Calculated properties

crystal  space group  case  theory  remark  result
intermetallic SrPd<sub>2</sub>Sn<sub>2</sub>  P4/nmm, no. 129  -  SCAN+rVV10  -  density of states within about 0.2 eV of the Fermi level 0.453 states/eV per atom
copper tin bismuth antimonide (CuSnBiSb)  Pm, no. 6  -  r2SCAN  -  density of states within about 0.2 eV of the Fermi level 0.334 states/eV per atom
intermetallic MoAu<sub>3</sub>  Pmmn, no. 59  -  PBEsol  -  density of states within about 0.2 eV of the Fermi level 1.014 states/eV per atom; spin polarisation near the Fermi level 48.82 %; largest spin moment on one atom 0.685 μB
intermetallic HfTiCu  P4/nmm, no. 129  biaxially strained by +1.5% in the (110) plane, cell otherwise fixed  OFR2  -  density of states within about 0.2 eV of the Fermi level 0.549 states/eV per atom
LaY2RhPd2Ge3  Amm2  -  PBEsol  -  density of states within about 0.2 eV of the Fermi level 0.445 states/eV per atom
intermetallic Fe<sub>2</sub>NiPb  P4/mmm, no. 123  -  LAK  -  density of states within about 0.2 eV of the Fermi level 0.678 states/eV per atom; mean Fermi velocity 4.368 10⁵ m/s; spin polarisation near the Fermi level -50.25 %; largest spin moment on one atom 3.138 μB
LaGaPBi  C222<sub>1</sub>, no. 20  -  HSE06  doubtful  density of states within about 0.2 eV of the Fermi level 0.021 states/eV per atom
intermetallic Ti<sub>3</sub>Co<sub>7</sub>  C2/m, no. 12  under 10 GPa  r2SCAN  -  density of states within about 0.2 eV of the Fermi level 0.837 states/eV per atom
intermetallic NbWCr<sub>2</sub>  Fm-3m, no. 225  -  HISS  -  density of states within about 0.2 eV of the Fermi level 0.587 states/eV per atom; mean Fermi velocity 5.320 10⁵ m/s
intermetallic Mg<sub>6</sub>Ag<sub>2</sub>Ga  P-3m1, no. 164  -  SOGGA  -  density of states within about 0.2 eV of the Fermi level 0.292 states/eV per atom
niobium phosphide (Nb<sub>3</sub>P<sub>4</sub>)  Immm, no. 71  -  r2SCAN  -  density of states within about 0.2 eV of the Fermi level 0.411 states/eV per atom
WTi2S6  P-31m  -  PBEsol  -  density of states within about 0.2 eV of the Fermi level 0.627 states/eV per atom; largest spin moment on one atom 0.642 μB
Sc2SeTe2  R-3m  +0.8% biaxial strain in the (0001) plane  LDA  -  density of states within about 0.2 eV of the Fermi level 0.123 states/eV per atom; energy relative to the unstrained cell 0.822 meV/atom; mean in-plane stress, positive in tension 0.766 GPa
intermetallic Mg<sub>4</sub>CuGa  I422, no. 97  biaxially strained by +0.8% in the (110) plane  HSE06  -  density of states within about 0.2 eV of the Fermi level 0.309 states/eV per atom
AgCu<sub>2</sub>AsSe<sub>4</sub>  I-42m, no. 121  lattice fixed to that of AgCu<sub>2</sub>SbSe<sub>4</sub>  PBEsol+D3(BJ)  -  density of states within about 0.2 eV of the Fermi level 0.233 states/eV per atom
intermetallic UNiGa<sub>5</sub>  P4/mmm, no. 123  -  r2SCAN  not the ground state  density of states within about 0.2 eV of the Fermi level 0.567 states/eV per atom; spin polarisation near the Fermi level 21.25 %; largest spin moment on one atom 2.168 μB
intermetallic Nb<sub>7</sub>Mo  P4/mmm, no. 123  biaxially strained by +0.75% in the (110) plane  PBEsol  -  density of states within about 0.2 eV of the Fermi level 1.254 states/eV per atom; energy relative to the unstrained cell 1.154 meV/atom; mean in-plane stress, positive in tension 1.244 GPa
BaMgCu2P2  P-3m1  -  LDA  -  density of states within about 0.2 eV of the Fermi level 0.107 states/eV per atom
intermetallic Ag<sub>4</sub>Co  Ibam, no. 72  -  r2SCAN  -  density of states within about 0.2 eV of the Fermi level 0.419 states/eV per atom; spin polarisation near the Fermi level -36.06 %; largest spin moment on one atom 1.996 μB
MnNF  Pmn2<sub>1</sub>, no. 31  under 2 GPa  LDA  -  density of states within about 0.2 eV of the Fermi level 0.510 states/eV per atom; largest spin moment on one atom 1.800 μB
intermetallic V<sub>3</sub>Pt  Pm-3m, no. 221  -  r2SCAN  -  density of states within about 0.2 eV of the Fermi level 1.520 states/eV per atom; mean Fermi velocity 2.791 10⁵ m/s
Pt5Cu  P-62m  -  r2SCAN+SOC  -  density of states within about 0.2 eV of the Fermi level 1.473 states/eV per atom
intermetallic Sc<sub>3</sub>VRu<sub>4</sub>  R-3m, no. 166  -  rSCAN  -  density of states within about 0.2 eV of the Fermi level 0.522 states/eV per atom
intermetallic Sr<sub>4</sub>AuZn<sub>3</sub>  Pmm2, no. 25  -  PBEsol  -  density of states within about 0.2 eV of the Fermi level 0.771 states/eV per atom; shear modulus (Hill average) 12.47 GPa; Young's modulus (Hill average) 32.86 GPa; Poisson's ratio (Hill average) 0.317; longitudinal speed of sound in a polycrystal 2.990 km/s; transverse speed of sound in a polycrystal 1.546 km/s